Simulation summary

[HSEsol] PtSnVSe6 in Cm: net magnetic moment = 0.2 μB per atom
[PET-OMAD-S (machine-learned potential)] Sn3CuAu2 in Cmcm: volume = 21 Å³ per atom
[hybrid DFT (HSE06)] B3AlNAs3 in Amm2: mean electron effective mass = 0.31 electron masses
[DFT-LDA] (100) PdFeP surface in P4/nmm, film thickness 9.0 Å: net magnetic moment = 0.5 μB per atom
[PET-OMat-S (machine-learned potential)] IrTi4Zr in C2/m (remark: without LO-TO splitting): highest zone-center phonon frequency = 240 cm⁻¹
[hybrid DFT (HSE06)] (110) IrKCs2F6 surface in Fm-3m, film thickness 6.4 Å: calculated smallest direct gap = 3.396 eV
[EAM (force field)] (010) ordered W0.6Mo0.4 surface in Fmmm, film thickness 4.5 Å: surface energy = 2.4 J/m²
[TM] CoMg in Fd-3m, neutral missing Mg atom (v_Mg), 24-atom host supercell, Co-rich regime (remark: doubtful: it includes the strain energy of another functional's geometry): formation energy = 2.2 eV
[DFT (PBEsol)] GaZn2CuSr in Imm2: volume = 19 Å³ per atom
[r2SCAN+D3(BJ)] (100) SnIn2Ag8 surface in C2/m, film thickness 14.3 Å: surface energy = 1.2 J/m²
[r2SCAN+SOC] SrMgAuAg in R3m, (11-20) surface, 11.7 Å film: density of states within about 0.2 eV of the Fermi level = 0.388 states/eV per atom
[DFT (r2SCAN)] Ni3NbCa2As4 in P-4m2, neutral missing As atom (v_As) (site 3 of 3), 30-atom supercell: density of states within about 0.4 eV of the Fermi level = 0.525 states/eV per atom
[r2SCAN+SOC] (11-20) AlCuPt surface in P-3m1, film thickness 8.5 Å: work function = 5.0 eV
[DFT (r2SCAN)] Ag3PtF7 in Cm, neutral Pt-on-Ag antisite (8-fold site), 33-atom cell, from the pure elements (remark: doubtful: it includes the strain energy of another functional's geometry): formation energy = 2.8 eV
[SCAN+rVV10] CoPt3 in Pm-3m (remark: doubtful: the run may have ended in a false, metastable or unconverged electronic or spin state): density of states within about 0.2 eV of the Fermi level = 1.375 states/eV per atom, mean Fermi velocity = 3.241 10⁵ m/s, spin polarisation near the Fermi level = -51.87 %, largest spin moment on one atom = 2.282 μB [lab value: ordered moment = 1.64 μB (L1_2 ordered, for Co, bulk, chemically ordered, polarized neutron scattering)]
[DFT (PBEsol)] Al3NiTa2 in P6_3/mmc: elastic constant C33 = 363.8 GPa, elastic constant C44 = 122.0 GPa, Poisson's ratio (Hill average) = 0.218, longitudinal speed of sound in a polycrystal = 6.009 km/s, transverse speed of sound in a polycrystal = 3.607 km/s, elastic Debye temperature = 487.5 K
[DFT (PBEsol)] PtRbCsC2 in P3m1: elastic constant C33 = 307.0 GPa, elastic constant C44 = 4.78 GPa, Poisson's ratio (Hill average) = 0.316
[PET-OMat-S (machine-learned potential)] CaPd2Sb in Pnma: formation energy = -0.8 eV per atom
[DFT (r2SCAN)] NbSi in P2_13, vanadium at the Nb position, 1 in every 16 substituted: substitution energy = 0.3 eV
[optB88-vdW] (100) Cu5Ru surface in C2/m, film thickness 11.5 Å: work function = 5.0 eV
[PBEsol+SOC] (001) NpB12 surface in Fm-3m, film thickness 3.7 Å: surface energy = 4.0 J/m²
[PET-OMat-S (machine-learned potential)] HgGeSe in Pmn21 (remark: doubtful: it relaxed to a cell whose proportions differ from the given one's by over 8%; without LO-TO splitting): highest zone-center phonon frequency = 219 cm⁻¹
[DFT (r2SCAN)] palmierite-type Ba3P2O8: calculated widest gap near the Fermi level = 5.936 eV, calculated gap between filled and empty levels = 5.936 eV
[TM] Cu3NiO6 in Cmmm: density of states within about 0.4 eV of the Fermi level = 0.496 states/eV per atom, spin polarisation near the Fermi level = -0.09 %, largest spin moment on one atom = 0.865 μB
[PET-OMAD-S (machine-learned potential)] Au4Ca3 in R-3, Ag at the Au position (Ag_Au) (site 1 of 3), 1 in every 16 substituted: substitution energy = 0.8 eV
[hybrid DFT (HSE06)] Pt7HfCa2P3 in I-4m2, neutral Ca self-interstitial (Ca_i), 26-atom supercell: density of states within about 0.4 eV of the Fermi level = 0.260 states/eV per atom
[hybrid DFT (HSE06)] ZrNi4Cu in F-43m, Fe substituting for Ni, 1 in 16: density of states within about 0.4 eV of the Fermi level = 0.346 states/eV per atom, spin polarisation near the Fermi level = -5.69 %, net spin moment of the cell = 7.408 μB, largest spin moment on one atom = 3.239 μB
[r2SCAN+D3(BJ)] Hf5Bi4 in I4/m, (001) surface, 7.6 Å film: surface energy = 1.5 J/m²
[optB88-vdW] PbGe2Si5 in Fmm2: hole mass (harmonic mean over directions) = 0.096 m_e, median energy of the optical transitions = 2.921 eV
[hybrid DFT (HSE06)] SnBa2Te3 in C2/c: shortest distance between two atoms = 2.955 Å
[DFT (r2SCAN)] ordered GaAs0.5Sb0.5 in Pmn2_1, Al at the Ga position (Al_Ga) (site 3 of 4), 1 in every 16 substituted: lattice constant a = 4.176 Å, lattice constant b = 16.69 Å, lattice constant c = 5.898 Å, mean distance from the doped site to its 4 nearest neighbours = 2.552 Å, change in volume per atom = 0.100 %
[DFT (PBEsol)] V2O5 in P-1, Lu at the vanadium position (Lu_V) (5-fold site), 1 in every 8 substituted (remark: doubtful: it includes the strain energy of another functional's geometry): substitution energy = 1.6 eV